Simulation summary

Compound & Space group & Method & Voigt–Reuss–Hill shear modulus [GPa] & E$_{VRH}$ [GPa] & ν$_{VRH}$ & Polycrystalline longitudinal sound velocity [km/s] & Speed of sound (shear waves, polycrystal) [km/s] & Debye temperature from elastic constants [K] \\
\hline
Al$_{2}$Ga$_{3}$V$_{3}$ & Pmmm, orthorhombic & PET-OMAD-S (machine-learned potential) & 72.76 & 185.1 & 0.272 & 6.124 & 3.426 & 471.9 \\